First-principles data

GFN1-xTB (tight binding) gives monoclinic Al3GaBP5 (Cm, #8) (-1% [001] uniaxial strain) an energy relative to the unstrained cell of 0.484 meV/atom and a uniaxial stress, positive in tension of -0.799 GPa.
PET-OMat-S (machine-learned potential) gives CdZn4Se4Te (R3m) (+1% biaxial strain in the (0001) plane) an energy relative to the unstrained cell of 1.337 meV/atom and a mean in-plane stress, positive in tension of 0.827 GPa.
r2SCAN+D3(BJ) predicts that monoclinic SbAlCl6 (C2/m, #12) (biaxial ε_∥ = +0.5%, (010) plane) has an energy relative to the unstrained cell of -0.049 meV/atom and a mean in-plane stress, positive in tension of 0.051 GPa.
MACE-MPA-0+D3(BJ) (machine-learned potential) predicts that orthorhombic BaSi2 (Pnma, #62) (biaxial ε_∥ = +3.6%, (100) plane) has an energy relative to the unstrained cell of 15.47 meV/atom and a mean in-plane stress, positive in tension of 2.302 GPa.
SevenNet-l3i5 (machine-learned potential) gives orthorhombic Cd3STe2 (Imm2, #44) (biaxial ε_∥ = -3%, (001) plane) an energy relative to the unstrained cell of 6.850 meV/atom and a mean in-plane stress, positive in tension of -1.137 GPa.
AM05 predicts that AlAgF6 (R-3) (-2% uniaxial strain along [0001]) has an energy relative to the unstrained cell of 0.818 meV/atom and a uniaxial stress, positive in tension of -1.137 GPa.
DFT (PBEsol) gives orthorhombic BaCaCdSb2 (Cmc2_1, #36) (+3% [100] uniaxial strain) an energy relative to the unstrained cell of 5.503 meV/atom and a uniaxial stress, positive in tension of 1.810 GPa.
r2SCAN+D3(BJ)-ATM gives 27H-SiC (biaxial ε_∥ = +0.5%, (0001) plane) an energy relative to the unstrained cell of 1.002 meV/atom and a mean in-plane stress, positive in tension of 3.102 GPa.
SevenNet-0 (machine-learned potential) predicts that hexagonal NbC (P-6m2, #187) (-0.8% [0001] uniaxial strain) has an energy relative to the unstrained cell of 1.116 meV/atom and a uniaxial stress, positive in tension of -3.751 GPa.
PET-OMat-S (machine-learned potential) gives tetragonal PrAgAl3 (I4mm, #107) (biaxial ε_∥ = -0.75%, (100) plane) an energy relative to the unstrained cell of 1.022 meV/atom and a mean in-plane stress, positive in tension of -1.052 GPa.
Stillinger-Weber (force field) gives Cd4Hg2SeSTe4 (C222) (+0.5% biaxial strain in the (001) plane) an energy relative to the unstrained cell of 0.333 meV/atom and a mean in-plane stress, positive in tension of 0.342 GPa.
r2SCAN meta-GGA predicts that monoclinic ordered In0.6Ga0.4As (C2, #5) ((100)-plane biaxial strain: +2.4%, cell clamped out of plane) has an energy relative to the unstrained cell of 12.58 meV/atom and a mean in-plane stress, positive in tension of 3.079 GPa.
rev-vdW-DF2 predicts that rhombohedral Sb2Te3 (R-3m) (+2.25% shear strain between [1-100] and [0001]) has an energy relative to the unstrained cell of 1.438 meV/atom and a shear stress of 0.603 GPa.
GFN1-xTB (tight binding) gives Sn9Si7 (P3m1) (+0.75% biaxial strain in the (0001) plane) an energy relative to the unstrained cell of 0.509 meV/atom and a mean in-plane stress, positive in tension of 0.539 GPa.
DFT (PBEsol) gives monoclinic GaIn3N2Sb2 (Pm, #6) ([001] axis strained by +2.4%, remaining dimensions unchanged) (remark: doubtful) an energy relative to the unstrained cell of 3.392 meV/atom.
Stillinger-Weber (force field) gives hexagonal ZnS (P6_3mc, #186) (+2.25% [1-100] uniaxial strain) an energy relative to the unstrained cell of 1.820 meV/atom and a uniaxial stress, positive in tension of 1.349 GPa.